Simulation summary

According to r²SCAN, Ca5GaMg4 (P4/mmm) has an interband ε2 (0.5 eV) of 46, an interband ε2 (0.75 eV) of 14, an interband ε2 (1 eV) of 7.9, an interband ε2 (1.25 eV) of 9.7, an interband ε2 (1.5 eV) of 13 and an interband ε2 (2 eV) of 9.0. At the r²SCAN level, Ga2LaPt2 (P4/nmm) shows an interband ε2 (3 eV) of 7.9 and an interband ε2 (5 eV) of 7.7. At the r²SCAN level, Ir2PtV (P4/mmm) shows an interband ε2 (0.5 eV) of 74, an interband ε2 (0.75 eV) of 34, an interband ε2 (1 eV) of 43, an interband ε2 (1.25 eV) of 40, an interband ε2 (1.5 eV) of 36 and an interband ε2 (2 eV) of 52. At the r²SCAN level, SmCoGe2 (Cmcm) shows an interband ε2 (3 eV) of 13 and an interband ε2 (5 eV) of 12. According to r²SCAN, Al2Fe3Ge (P6_3/mmc) has an interband ε2 (0.5 eV) of 41, an interband ε2 (0.75 eV) of 33, an interband ε2 (1 eV) of 30, an interband ε2 (1.25 eV) of 30, an interband ε2 (1.5 eV) of 24 and an interband ε2 (2 eV) of 21. According to r²SCAN, Ca4N8Nb3Zr (R-3m) has an interband ε2 (3 eV) of 7.9 and an interband ε2 (5 eV) of 4.1. According to r2SCAN+rVV10, AgScTe3 (P2_1/m) has an interband ε2 (0.5 eV) of 0.90, an interband ε2 (0.75 eV) of 4.0, an interband ε2 (1 eV) of 6.3, an interband ε2 (1.25 eV) of 5.9, an interband ε2 (1.5 eV) of 7.5 and an interband ε2 (2 eV) of 9.3. According to r²SCAN, CaPt2Al9 (I41/amd) has an interband ε2 (0.5 eV) of 96, an interband ε2 (0.75 eV) of 72, an interband ε2 (1 eV) of 61, an interband ε2 (1.25 eV) of 47, an interband ε2 (1.5 eV) of 39 and an interband ε2 (2 eV) of 30. According to r²SCAN, Sr3Al4Si2 (C2/m) has an interband ε2 (3 eV) of 14 and an interband ε2 (5 eV) of 5.4. According to r2SCAN+rVV10, Sb2SrZn2 (P-3m1) has an interband ε2 (3 eV) of 24 and an interband ε2 (5 eV) of 9.7. At the r²SCAN level, Fe3RhPd2 (Cmmm) shows an interband ε2 (3 eV) of 16 and an interband ε2 (5 eV) of 6.4. At the r²SCAN level, HfMg5Rh6 (Cmmm) shows an interband ε2 (3 eV) of 9.6 and an interband ε2 (5 eV) of 8.3.